Sr3AlSb2P (space group Cmce) by r²SCAN+rVV10 → density 4.24 g/cm³, energy above competing phases 13 meV/atom, cohesive energy 3.82 eV/atom
ZrWC2 (space group R-3m), (10-14) surface, sites: 2 by RPA, on RPBE's structures → adsorption energy of CO in the RPA -0.70 eV
Sr3Gd(BO3)3 (space group R-3) by hybrid DFT (HSE06) (remark: the magnetic order is undecided) → largest atomic moment 6.89 μB, magnetisation 0.00 T, lead of parallel spins over the best other order 0.0 meV per magnetic atom
Ba2HfRuSiO3 (space group P4/nmm), (001) surface by DFT (r2SCAN) → work function 2.32 eV
InN (space group P42/mnm) by r²SCAN+rVV10 → bulk modulus 133 GPa [experiment: InN (wurtzite, P63mc): bulk modulus = 140 GPa (X-ray)]
SrMnO3 (space group Pnma) by r²SCAN+rVV10 → mean surface energy of the equilibrium shape 1.06 J/m², share of the equilibrium shape on its main form of face 44 %, flatness of the equilibrium shape 1.05, elongation of the equilibrium shape 1.98, sphericity of the equilibrium shape 0.87, formation energy of a 5 nm particle -2.553 eV per atom
KHf20HTe8 (space group Pm) by DFT (r2SCAN) → mean surface energy of the equilibrium shape 0.27 J/m², share of the equilibrium shape on its main form of face 84 %, flatness of the equilibrium shape 9.88, elongation of the equilibrium shape 1.01, sphericity of the equilibrium shape 0.45
Y7BiCu16O32 (space group P2) by hybrid DFT (HSE06) → volume 10.9 Å³/atom
NaSiTe2 (space group P-421c) by r²SCAN+rVV10 → formation energy -0.46 eV/atom
SmScS3 (space group Pnma), (101) surface by the study of adsorption in HSE06 (starting from r²SCAN's structures) → adsorption energy of CO by HSE06 -0.39 eV
BaVO3 (space group P1) by r²SCAN+U → bulk modulus 121 GPa
Li2RhAs (space group F-43m) by hybrid DFT (HSE06) → calculated band gap 0.00 eV
WO3 (space group R3c), ion: O, by: vacancy, directions: 3 by r²SCAN+U (on a learned potential's structures, which DFT didn't relax again where its forces were small, with any size correction from that potential's own relaxations) (remark: here with no correction for the supercell's size) → migration barrier for O by vacancies in all three directions 0.40 eV
Ca2FeGaO6 (space group P21/c) by r²SCAN+rVV10 → shear modulus 94 GPa, Young's modulus 242 GPa
YSiTe3 (space group R-3) by r²SCAN+D4 → magnetic moment 0.00 μB/atom
BaCdSiSe4 (space group Fdd2) by r²SCAN+rVV10 → volume 29.2 Å³/atom
SnSi9 (space group I-4m2) by the study of doping limits (r²SCAN+rVV10, against HSE06's band edges) → p-type doping limit above the valence-band top -1.37 eV
V2Ru3Ir3 (space group P-6m2) by DFT (r2SCAN) → calculated band gap 0.00 eV
InSbS4 (space group P2/m) by r²SCAN+rVV10 → density 4.39 g/cm³, energy above competing phases 68 meV/atom, cohesive energy 3.33 eV/atom
MgScZr3N5 (space group Cmmm) by DFT (r2SCAN) → density 5.87 g/cm³, energy above competing phases 37 meV/atom, cohesive energy 6.53 eV/atom, states at Fermi level 0.17 per eV per atom
Ti3Cd2B4 (space group P-3m1), (0001) surface by DFT (PBEsol) → surface energy 0.97 J/m2
Zn4InAsSe4 (space group R3m) by hybrid DFT (HSE06) → calculated band gap 1.13 eV
Na2V(PO4)2 (space group P-3) by r²SCAN+U → density 2.88 g/cm³, energy above competing phases 36 meV/atom
BaLaAlSnO6 (space group F-43m) by DFT (r2SCAN) (remark: or more) → electron effective mass 50.00 m_e